Computed values

Formula & Space group & System & Functional & Remark & Outer atoms move out from slab middle (F) [Å] \\
\hline
SrCuF6 & R-3m & (11-20) surface, ending in 2 F over SrCuF2 & DFT-r2SCAN & The work function lies outside the usual range, so it may be wrong & 0.08 \\